Simulation summary

Compound  System  Theory  Remark  Log10 of the backward rate constant in s⁻¹ (300 °C, per site at unit coverages)
reaction Mo((CH3)3CN)(N(CH3)2)* → Mo((CH3)3CN)* + N(CH3)2* on Mo(321)  -  harmonic transition-state theory on RPBE//rev-vdW-DF2  -  -1.6
conversion of adsorbed TiBr$_{4}$ and adsorbed SiH$_{3}$ into adsorbed TiBr$_{3}$ and adsorbed SiH$_{3}$Br on Si-terminated C54-TiSi$_{2}$(111)  -  harmonic transition-state theory on r2SCAN+rVV10//rev-vdW-DF2  the same calculation in rev-vdW-DF2 missed its lab check on barriers; a pose with a barely broken bond is lower  9.0
reaction Ru(cymene)(chd)* → Ru(cyclo[C(C(CH3)2)CHCHC(CH3)CHCH])(chd)* + H* on Ru(0001)  chd: 1,3-cyclohexadiene, cymene: p-cymene  harmonic transition-state theory on optB88-vdW//rev-vdW-DF2  the same calculation in rev-vdW-DF2 missed its lab check on barriers; a bond is so stretched that an adsorbate may be little more than its pieces  -8.7